Simulation summary

[r²SCAN] K2Ni3S4 (Fddd): static permittivity = 9.6